{"compound": "ordered BaTe₀.₅S₀.₅", "space_group": "P6₃/mmc, #194", "method": "r²SCAN+rVV10 shifted to the HSE06 gap", "refractive index perpendicular to the c axis at 589 nm": 2.40, "refractive index along the c axis at 589 nm": 2.41}
{"compound": "grumiplucite (Bi2HgS4)", "space_group": "C2/m", "method": "r²SCAN+rVV10 shifted to the HSE06 gap", "index of refraction at 589 nm for light polarized 21° from the c-axis": 3.61, "refractive index at 589 nm for light polarized at 50° to a": 3.70, "n (E ∥ b, λ = 589 nm)": 3.75}
{"compound": "TbCoH₄", "space_group": "Cmcm, #63", "method": "r²SCAN shifted to the HSE06 gap", "a-axis refractive index at 589 nm": 3.29, "n (E ∥ b, λ = 589 nm)": 3.48, "refractive index along the c axis at 589 nm": 3.59}
{"compound": "Rb3Cl2F", "space_group": "Immm", "method": "r²SCAN+rVV10 shifted to the HSE06 gap", "a-axis refractive index at 589 nm": 1.54, "n (E ∥ b, λ = 589 nm)": 1.54, "refractive index along the c axis at 589 nm": 1.55}
{"compound": "Cs₂CdV₂O₆Cl₂", "space_group": "Cm, #8", "method": "r²SCAN shifted to the HSE06 gap", "refractive index at 589 nm for light polarized at 7° to a": 1.83, "n (E ∥ b, λ = 589 nm)": 1.90, "n(589 nm) nearly ⊥ ab": 1.92}
{"compound": "C12H6F6N2O", "space_group": "C2/c", "method": "r²SCAN+rVV10 shifted to the HSE06 gap", "refractive index at 589 nm for light polarized at 28° to a": 1.57, "n (E ∥ b, λ = 589 nm)": 1.70, "index of refraction at 589 nm for light polarized 51° from the c-axis": 1.82}
{"compound": "Tl₂Cu₃(SeO₃)₆", "space_group": "P-1, #2", "method": "r²SCAN shifted to the HSE06 gap", "index of refraction at 589 nm for light polarized 55° from the c-axis": 1.92, "index of refraction at 589 nm for light polarized 42° from the c-axis": 1.99, "n (λ = 589 nm, E at 36° to b)": 2.10}
{"compound": "KTiIO₆", "space_group": "P312, #149", "method": "r²SCAN shifted to the HSE06 gap", "refractive index perpendicular to the c axis at 589 nm": 1.94, "refractive index along the c axis at 589 nm": 1.78}
{"compound": "Cd(NO3)(OH)·H2O", "space_group": "Pbca", "method": "r²SCAN+rVV10 shifted to the HSE06 gap", "a-axis refractive index at 589 nm": 1.55, "n (E ∥ b, λ = 589 nm)": 1.69, "refractive index along the c axis at 589 nm": 1.76}
{"compound": "C₉H₁₂N₂O₄", "space_group": "Cc, #9", "method": "r²SCAN+rVV10 shifted to the HSE06 gap", "a-axis refractive index at 589 nm": 1.57, "n (E ∥ b, λ = 589 nm)": 1.61, "n(589 nm, E ⊥ ab)": 1.66}
{"compound": "CsK₂In₃Br₆", "space_group": "C2/m, #12", "method": "r²SCAN+rVV10 shifted to the HSE06 gap", "index of refraction at 589 nm for light polarized 7° from the c-axis": 2.11, "principal refractive index at 589 nm (axis close to the bc-plane normal)": 2.16, "n (E ∥ b, λ = 589 nm)": 2.17}
{"compound": "CaPO₃F·2H₂O", "space_group": "P-1, #2", "method": "r²SCAN+rVV10 shifted to the HSE06 gap", "n (λ = 589 nm, E at 31° to b)": 1.53, "index of refraction at 589 nm for light polarized 55° from the c-axis": 1.54, "refractive index at 589 nm for light polarized at 30° to a": 1.56}